| formula | method | remark | dissociation enthalpy (T = 298 K) [kJ/mol] | ΔS(298 K, 1 bar) for the reaction [J/(mol K)] |
|---|---|---|---|---|
| gas-phase reaction [ScF3]2 → 2 ScF3 | PBE0-D3(BJ) | not checked against measurements | 231.6 | 169 |